{"formula": "BaHg2Bi2", "sg": "No. 129", "xc": "DFT (r2SCAN)", "energy of formation [eV/atom]": -0.4}
{"formula": "LuYAg2Se4", "sg": "R-3m", "xc": "r2SCAN+rVV10", "energy of formation [eV/atom]": -1.4}
{"formula": "thallium tin triiodide", "sg": "No. 74", "xc": "DFT (r2SCAN)", "energy of formation [eV/atom]": -0.6}
{"formula": "CoGe3Se8", "sg": "P-3m1", "xc": "r2SCAN+rVV10", "energy of formation [eV/atom]": -0.2}
{"formula": "trimanganese silicide", "sg": "No. 221", "xc": "DFT (r2SCAN)", "energy of formation [eV/atom]": -0.2, "observed": "Mn3Si (Fm-3m): formation enthalpy -25.6 kcal/mol (298 K)"}
{"formula": "LuTa2B6", "sg": "No. 191", "xc": "DFT (PBE)", "energy of formation [eV/atom]": -0.8}
{"formula": "NaIn2AlF6", "sg": "Fm-3m", "xc": "DFT (r2SCAN)", "energy of formation [eV/atom]": -2.9}
{"formula": "LiIO4", "sg": "P2/c", "xc": "DFT (r2SCAN)", "energy of formation [eV/atom]": -0.8}